Calculated properties

| compound | symmetry | case | theory | remark | result |
|---|---|---|---|---|---|
| zinc-blende GaP | F-43m | Zr on Ga's site, charge -1, spin 1, about Td symmetry, nucleus: Ga with 4 P at 2.35 to 2.36 Å, 7.72 Å from the atom with the most spin, mean of 12 alike | HSE | - | N↑ − N↓ in the atom's Voronoi cell 0.003 electrons |
| gaseous AlC10H17N2, the monomer of Al2(C9H14N2)2(Me)2 (C9H14N2 has SMILES CC(C)(C)[N-]Cc1ccc[n-]1) | - | from the P21/c structure with 4 formula units per primitive unit cell | rev-vdW-DF2 | - | dipole moment 3.29 D |
| amorphous In-Ga oxide (In:Ga = 2:1) | - | O atom (neighbours Ga at 2.13 Å (which has 6 O), In at 2.14 Å (6 O), In at 2.18 Å (7 O), In at 2.23 Å (6 O)), defect-free, quenched sample 2, 1 eV broadening, energy scale calibrated to ZnO's measured peak | r2SCAN with a full core hole | such values missed their lab check; a learned potential made the glass | O K-edge absorption threshold (taken at a cross-section of 0.25 Mb) 531.73 eV; intensity-weighted mean energy of the O K-edge absorption (528–548 eV) 538.37 eV; E_peak (O K-edge XAS, peak 1 of 3) 533.4 eV; O K-edge absorption peak energy (2nd of 3 peaks) 538.6 eV; position of the 3rd of 3 oxygen K-edge X-ray absorption peaks 540.1 eV |
| 4H-silicon carbide | P6₃mc | O–Si defect pair (Oᵢ–Si_{C}), hexagonal C site, spin moment 1 μB in charge state -1 and 0 μB in charge state -2 | HISS | one charge is never the lowest (negative U) | ΔQ (-1/-2) 2.01 amu^½ Å; maximum atomic displacement between charge states -1 and -2 0.26 Å |
| amorphous In-Ga-Zn-O (In:Ga:Zn = 2:1:3) | - | Zn atom (bonded to 4 O and 1 H; to 5 O without the defect; 2.17 Å from the defect) at interstitial H (charge -1; as H on metal; nearest metals Zn at 1.9 Å, In at 1.9 Å, Zn at 2.1 Å, Zn at 2.2 Å and In at 3.4 Å) | r²SCAN | such values missed their lab check; a learned potential made the glass; usually not the lowest form at this charge; includes a lasting rearrangement of the glass | zinc-67 quadrupolar coupling C_Q -18.0 MHz; EFG tensor asymmetry 0.63 |
| Ga atom occupying an Ru site in amorphous Ru₅₀Zr₅₀ | - | site-averaged | RPBE on r2SCAN geometries | the same calculation in r2SCAN missed its lab check; a learned potential made the glass; some hops differ from the host atom's; sites were chosen for an easy hop of the host's atom | relative activation energy for vacancy hopping vs Ru (barrier difference less binding) 0.18 eV |
| otherwise H-covered Si(110) | - | band of the Si-H stretch of SiH bonded to three Si (2 modes per cell) at the reacting site after the step Ga(CH3)3(g) → Ga(CH3)2* + CH3* (at two bonded surface atoms (bare Si and bare Si)), 1.3 nm² cell | GGA-PBEsol | not checked against measurements; the product may have lower forms; rough, from few k-points | in-plane infrared intensity Ix + Iy per cell 260 km/mol |
| individual Pd adatom at the Cu(111) B-step with triangular microfacets | - | - | transition-state theory on RPBE with r2SCAN+rVV10's prefactor | the same calculation in r2SCAN+rVV10 missed its lab check on barriers | ledge-diffusion hop rate per path along the step bottom at 25 °C 2.8e+06 s⁻¹; ledge-diffusion hop rate per path along the step bottom at 100 °C 4.2e+07 s⁻¹; ledge-diffusion hop rate per path along the step bottom at 250 °C 9.2e+08 s⁻¹; ledge-diffusion hop rate per path along the step bottom at 400 °C 5.1e+09 s⁻¹ |
| [CH3][N]1[SiH]2[N]([CH3])[C]12[CH3] adsorbed on Ni/Si-terminated NiSi(010) (axes b < a < c) | - | - | r2SCAN+rVV10//rev-vdW-DF2 | the same calculation in rev-vdW-DF2 missed its lab check on binding energies; a pose with a barely broken bond is lower; some starts fell apart, so it may be short-lived | harmonic Gibbs free energy of adsorption at 10 Pa and 200 °C -2.08 eV; harmonic Gibbs free energy of adsorption at 10 Pa and 300 °C -1.72 eV; harmonic Gibbs free energy of adsorption at 10 Pa and 400 °C -1.38 eV |
| amorphous In2O3 | - | In atom (bonded to 6 O; 3.48 Å from the defect) at an O vacancy holding two H (charge +2; as one H on metal and a hydroxyl; the missing O was bonded to 4 In; nearest metals In at 2.1 Å, In at 2.1 Å, In at 2.4 Å, In at 2.6 Å and In at 3.5 Å) | r²SCAN | such values missed their lab check, which had only other elements; a learned potential made the glass | nuclear quadrupole interaction constant C_Q(¹¹⁵In) 131 MHz; EFG tensor asymmetry 0.64 |
| amorphous In-Ga-Zn oxide (In:Ga:Zn = 1:2:1) | - | O atom (bonded to 2 Ga and 2 Zn; 3.10 Å from the defect) at an O vacancy (charge 0; the missing O was bonded to 1 In and 2 Ga; nearest metals Ga at 1.6 Å, In at 1.9 Å, Ga at 2.4 Å, Zn at 2.8 Å and In at 3.6 Å) | r²SCAN | not checked against measurements; a learned potential made the glass; with the core hole its sign may differ | ΔEB(O 1s, initial state) with respect to the pristine-film O average -0.28 eV; ΔEB(O 1s, initial state) with respect to the same site in the defect-free cell -0.23 eV |
| reaction Ti(C6H6)* → Ti(cyclo[CCHCHCHCHCH])* + H* on Si/Ti-terminated C54-TiSi2(131) (axes a < b < c) | - | - | harmonic transition-state theory on optB88-vdW//rev-vdW-DF2 | the same calculation in rev-vdW-DF2 missed its lab check on barriers | log10 of the forward rate coefficient in s⁻¹ at 200 °C 3.5; log10 of the forward rate coefficient in s⁻¹ at 300 °C 5.1; log10 of the forward rate coefficient in s⁻¹ at 400 °C 6.3; base-10 logarithm of the per-site reverse rate constant in s⁻¹ at 300 °C and unit coverages 8.3 |